{"formula": "monoclinic Ag₂HgSnTe₃S", "sg": "Cm", "case": "(010) face", "xc": "r²SCAN", "remark": "on (010), C next to Ag, H to Ag and Te", "r²SCAN barrier height ΔE‡ for dissociating adsorbed CH₄ [eV]": 2.21, "dissociative adsorption barrier of gas-phase CH₄ (r2SCAN) [eV]": 2.096, "E_TS for CH₄ dissociation in r2SCAN [eV]": 2.10}
{"formula": "Li4Ho3Sn4", "sg": "Immm", "case": "(011) surface", "xc": "r²SCAN", "remark": "on (011), C next to Ho, H to Ho and Sn", "r²SCAN barrier height ΔE‡ for dissociating adsorbed CH₄ [eV]": 1.29, "dissociative adsorption barrier of gas-phase CH₄ (r2SCAN) [eV]": 1.018, "E_TS for CH₄ dissociation in r2SCAN [eV]": 1.02}
{"formula": "tetragonal NaGaTe₂", "sg": "I4/mcm", "case": "(100) face", "xc": "r²SCAN", "remark": "on (100), C next to Ga, H to Te", "r²SCAN barrier height ΔE‡ for dissociating adsorbed CH₄ [eV]": 2.52, "dissociative adsorption barrier of gas-phase CH₄ (r2SCAN) [eV]": 2.434, "r2SCAN energy of CH₄ fragments coadsorbed on neighboring sites [eV]": 1.64, "E_TS for CH₄ dissociation in r2SCAN [eV]": 2.43}
{"formula": "rhombohedral Hf₂ZnAl₃", "sg": "R3̄m", "case": "(101̄1) face", "xc": "r²SCAN", "remark": "on the Hf side of (10−11), next to Hf", "r²SCAN barrier height ΔE‡ for dissociating adsorbed CH₄ [eV]": 0.79, "dissociative adsorption barrier of gas-phase CH₄ (r2SCAN) [eV]": 0.479, "r2SCAN energy of CH₄ fragments coadsorbed on neighboring sites [eV]": -0.56, "E_TS for CH₄ dissociation in r2SCAN [eV]": 0.48}
{"formula": "cubic MnPd₇", "sg": "Fm3̄m", "case": "(111) face", "xc": "r²SCAN", "remark": "on the Pd side of (111), next to Pd", "r²SCAN barrier height ΔE‡ for dissociating adsorbed CH₄ [eV]": 0.90, "dissociative adsorption barrier of gas-phase CH₄ (r2SCAN) [eV]": 0.796, "r2SCAN energy of CH₄ fragments coadsorbed on neighboring sites [eV]": 0.28, "E_TS for CH₄ dissociation in r2SCAN [eV]": 0.80}
{"formula": "Ba5In2Al3Sn", "sg": "P-6m2", "case": "(0001) surface", "xc": "r²SCAN", "remark": "on the Ba side of (0001), C next to Ba, H to Ba and In", "r²SCAN barrier height ΔE‡ for dissociating adsorbed CH₄ [eV]": 1.49, "dissociative adsorption barrier of gas-phase CH₄ (r2SCAN) [eV]": 1.37, "r2SCAN energy of CH₄ fragments coadsorbed on neighboring sites [eV]": 0.61, "E_TS for CH₄ dissociation in r2SCAN [eV]": 1.37}
{"formula": "orthorhombic NbSn₂", "sg": "Fddd", "case": "(011) face", "xc": "r²SCAN", "remark": "on (011), next to Nb", "r²SCAN barrier height ΔE‡ for dissociating adsorbed CH₄ [eV]": 1.04, "dissociative adsorption barrier of gas-phase CH₄ (r2SCAN) [eV]": 0.882, "E_TS for CH₄ dissociation in r2SCAN [eV]": 0.88}
{"formula": "tetragonal SmZn₂Ga₂", "sg": "I4/mmm", "case": "(103) face", "xc": "r²SCAN", "remark": "on (103), C next to Sm, H to Ga and Sm", "r²SCAN barrier height ΔE‡ for dissociating adsorbed CH₄ [eV]": 1.58, "dissociative adsorption barrier of gas-phase CH₄ (r2SCAN) [eV]": 1.419, "E_TS for CH₄ dissociation in r2SCAN [eV]": 1.42}
{"formula": "hexagonal PrAg₂Zn₃", "sg": "P6/mmm", "case": "(101̄0) face", "xc": "r²SCAN", "remark": "on the PrZn side of (10−10), C next to Pr, H to Pr and Zn", "r²SCAN barrier height ΔE‡ for dissociating adsorbed CH₄ [eV]": 1.01, "dissociative adsorption barrier of gas-phase CH₄ (r2SCAN) [eV]": 0.799, "r2SCAN energy of CH₄ fragments coadsorbed on neighboring sites [eV]": -0.21, "E_TS for CH₄ dissociation in r2SCAN [eV]": 0.80}
{"formula": "Nb2O3", "sg": "C2/c", "case": "(100) surface", "xc": "r²SCAN", "remark": "on (100), C next to Nb, H to O", "r²SCAN barrier height ΔE‡ for dissociating adsorbed CH₄ [eV]": 1.30, "dissociative adsorption barrier of gas-phase CH₄ (r2SCAN) [eV]": 1.076, "r2SCAN energy of CH₄ fragments coadsorbed on neighboring sites [eV]": 0.70, "E_TS for CH₄ dissociation in r2SCAN [eV]": 1.08}
{"formula": "rhombohedral Y₂AgZn₁₆", "sg": "R3m", "case": "(0001) face", "xc": "r²SCAN", "remark": "on the YZn3 side of (0001), C next to Y, H to Y and Zn", "r²SCAN barrier height ΔE‡ for dissociating adsorbed CH₄ [eV]": 1.35, "dissociative adsorption barrier of gas-phase CH₄ (r2SCAN) [eV]": 1.144, "E_TS for CH₄ dissociation in r2SCAN [eV]": 1.14}
{"formula": "L21 Cu₂HfAl", "case": "(110) face", "xc": "r²SCAN", "remark": "on (110), C next to Hf, H to Cu and Hf", "r²SCAN barrier height ΔE‡ for dissociating adsorbed CH₄ [eV]": 0.82, "dissociative adsorption barrier of gas-phase CH₄ (r2SCAN) [eV]": 0.541, "r2SCAN energy of CH₄ fragments coadsorbed on neighboring sites [eV]": -0.53, "E_TS for CH₄ dissociation in r2SCAN [eV]": 0.54}
{"formula": "LaFe2Al2B", "sg": "P4/mmm", "case": "(001) surface", "xc": "r²SCAN", "remark": "on (001), next to La", "r²SCAN barrier height ΔE‡ for dissociating adsorbed CH₄ [eV]": 0.65, "dissociative adsorption barrier of gas-phase CH₄ (r2SCAN) [eV]": 0.469, "E_TS for CH₄ dissociation in r2SCAN [eV]": 0.47}